Simulation summary

Task: estimate the ωB97M-V//r2SCAN+rVV10 result for N2O on β-Si3N4(0001) with surface coverages of 6.0 OH/nm² and 6.0 NH/nm² (not dissociated, surface concentration 0.67E14 cm-2) (remark: not checked against measurements; the surface is metastable, as it has a lower form).
Answer: binding energy to the surface (negative if bound) -0.31 eV

Task: estimate the TASK result for interstitial carbon near the interfaces of SiO2 on the polar basal faces of 4H-SiC (2.2 Å deep in a-SiO2 on C-face 4H-SiC (000-1), interface 2, bonded to 2 O and 1 Si in charge state +2, to 1 O and 2 Si in charge state -2) (remark: one site in one model; includes a wider rearrangement of the stack; the same calculation in HSE06 missed its lab check).
Answer: spacing of the (q/q−1) and (q+1/q) charge transition levels, U_eff = ε(q/q−1) − ε(q+1/q), at q = +1 0.58 eV, spacing of the (q/q−1) and (q+1/q) charge transition levels, U_eff = ε(q/q−1) − ε(q+1/q), at q = 0 2.65 eV and spacing of the (q/q−1) and (q+1/q) charge transition levels, U_eff = ε(q/q−1) − ε(q+1/q), at q = -1 0.59 eV

Task: estimate the PBEsol result for Li in an interstitial position (Li_i) in cubic BAs (lowest-energy state along the hop path) (remark: not checked against measurements).
Answer: principal value of the isotropic elastic dipole tensor, P, for q = +1 and E_F = E_VBM (positive = expansive) 6.5 eV

Q: What does r2SCAN+rVV10 give for a free-standing (-101) slab of monoclinic (P21/c) Hf0.5Zr0.5O2 with 8 cation layers (alternating Hf and Zr planes, 3 HF adsorbed per 35 Å² cell on each surface) (remark: not checked against measurements)?
A: The interlayer spacing between cation layers 1 and 2 (numbered from the surface, averaged over both faces) is 1.977 Å, the interlayer spacing between cation layers 2 and 3 (numbered from the surface, averaged over both faces) is 1.992 Å, the interlayer spacing between cation layers 3 and 4 (numbered from the surface, averaged over both faces) is 1.980 Å and the interlayer spacing between cation layers 4 and 5 (numbered from the surface, averaged over both faces) is 1.978 Å.

Q: What does r2SCAN+rVV10 give for a free-standing (110) film of 8 cation layers cut from polar orthorhombic (Pca21) HfO2 (polar axis c, at -3% biaxial strain, bare) (remark: not checked against measurements)?
A: The σ_11 for bulk material strained to match the film (axis 1 along the 4.89 Å in-plane cell edge, tension positive) is -13.86 GPa, the yy component of the bulk stress tensor at equal strain (x along the 4.89 Å cell vector, z along the film normal, positive for tension) is -16.54 GPa and the magnitude of the in-plane shear stress along the 4.89 Å cell edge in the bulk crystal at the same strain is 0.02 GPa.

Task: estimate the r2SCAN+rVV10//rev-vdW-DF2 result for COOH* on F-precovered Ir(111), 11.6 F nm⁻² (cell cross-section 1.03 nm^2) (remark: the same calculation in rev-vdW-DF2 missed its lab check on clean surfaces).
Answer: formation energy relative to H2O(g), CH4(g) and H2(g) 0.41 eV and change in adsorbate binding energy from the clean surface (positive = weakened, negative = strengthened) -0.63 eV

Q: What does r2SCAN+rVV10 give for the reaction O-H* + Ru(tmm)(CO)3 → O-Ru(CO)3(tmm·H)* (Ru(tmm)(CO)3 = tricarbonyl(trimethylenemethane)ruthenium) at a full inhibitor layer of 1,2,4-triazole (bound by triazole + OH* → C2H2N3* + H2O; 3.4 per nm²) on amorphous SiO2 with 4.1 OH per nm² (1.45 nm² cell) (remark: not checked against measurements; an unconfirmed saddle; one patch of a glass that a learned potential made; the slab has a lower form)?
A: The transition-state level, with the zero of energy at the separated reactants is 1.61 eV, the reaction barrier from the adsorbed state is 2.21 eV and the shift of the transition-state energy by the inhibitor, inhibited less uninhibited surface, each at its best site is 1.44 eV.

Q: What does LAK on r2SCAN geometries give for R3m InGaZnO4 with 25% of the Ga atoms replaced by Ta (3.1×10²¹ cm⁻³) (crystalline, Ga and Zn in distinct layers, ordered neutral dopants, lattice constants fixed at pristine r2SCAN values, SOC neglected) (remark: not checked against measurements; dopant states pin the Fermi level, so the carrier count is an estimate)?
A: The energy shift of the top of the valence band on doping, with the cores of the host atoms lined up is -0.198 eV, the unfolded weight at the valence band edge E_v is 93 %, the VBM weight on Ta is 0.8 %, the exchange splitting of the valence band maximum (minority minus majority spin) is 0.017 eV, the E_C(doped) − E_C(undoped) with the host cores aligned is 0.021 eV and the spectral weight retained by the conduction band edge is 96 %.

Q: What does a collision-limit estimate on r2SCAN-D4//PBE0-D3(BJ) give for the gas-phase reaction ScCl3(C2H4) → ScCl3 + C2H4 (remark: not checked against measurements)?
A: The log10(k∞,max/s⁻¹) at 200 °C is 8.0, the log10(k∞,max/s⁻¹) at 300 °C is 9.5 and the log10(k∞,max/s⁻¹) at 400 °C is 10.5.

Task: estimate the optB88-vdW//rev-vdW-DF2 result for CHNH on the Mo/Si-terminated (110) surface of tetragonal MoSi2 (remark: the same calculation in rev-vdW-DF2 missed its lab check).
Answer: formation energy relative to CH4(g), NH3(g) and H2(g) 0.42 eV

Q: What does r2SCAN+rVV10 give for Pt/Mo(110) (single adatom) (unreacted adsorbed state) (remark: this method missed its lab check)?
A: The E_b = E_slab + E_atom − E_slab+atom is 6.67 eV.

Task: estimate the PBEsol on HSE06 geometries result for antisite N on the Al sublattice (NAl) in wurtzite AlN (charge +3, spin 1/2, about Cs symmetry, nucleus: Al with 4 N at 1.86 to 1.89 Å, 1.88 Å from the atom with the most spin, mean of 2 alike) (remark: the isotropic part lacks core polarization).
Answer: ²⁷Al Fermi contact coupling A_iso -26.1 MHz and axial part b of the aluminum-27 hyperfine interaction (A∥ = A_iso + 2b) 1.05 MHz

Task: estimate the r2SCAN + T-matrix and Boltzmann transport result for a Ge-for-Zn substitution (GeZn) in zinc indium gallium oxide ZnInGaO4 [R3m] (ordered host, 1×10²⁰ defects per cm³ in charge state +2, excluding free-carrier scattering) (remark: this method missed its lab check on dopants that give free carriers; the defect's scattering is probably a little low; the real, disordered material conducts heat much less well).
Answer: average rate of phonon scattering by defects at 0.5 THz from bond-stiffness changes alone 0.029 ns⁻¹, average rate of phonon scattering by defects at 1 THz from bond-stiffness changes alone 0.53 ns⁻¹, average rate of phonon scattering by defects at 1.5 THz from bond-stiffness changes alone 3.7 ns⁻¹, average rate of phonon scattering by defects at 2 THz from bond-stiffness changes alone 28 ns⁻¹, average rate of phonon scattering by defects at 3 THz from bond-stiffness changes alone 42 ns⁻¹ and average rate of phonon scattering by defects at 4 THz from bond-stiffness changes alone 62 ns⁻¹

Task: estimate the rev-vdW-DF2 result for Ru(tmm) adsorbed on Ru/Si-terminated CsCl-type RuSi(110) (tmm: trimethylenemethane).
Answer: nearest-neighbour Ru_ads–Si_surf distance 2.32 Å, shortest Ru(adsorbate)–Ru(surface) bond length 2.48 Å, nearest-neighbour C_ads–Ru_surf distance 2.27 Å, longest Ru–C bond in the adsorbed species 2.22 Å and longest intra-adsorbate C-C bond length 1.47 Å

Q: What does r2SCAN+rVV10//rev-vdW-DF2 give for an adlayer of cod on Si-terminated PtSi(011) (axes b < a < c) (1.58 nm² cell, cod: 1,5-cyclooctadiene) (remark: not checked against measurements; lies above a mixture of thinner and denser layers in rev-vdW-DF2; may be too high, as it was run without spin)?
A: The average chemisorption or physisorption energy per adsorbate at 1.3 per nm², negative if bound is -2.29 eV.

Q: What does r2SCAN+rVV10 give for Ta(NMe2)5 adsorbed on bare NiAl(110) (coverage 1.08 per nm², intact) (remark: this method missed its lab check)?
A: The binding energy to the surface (negative if bound) is -1.00 eV.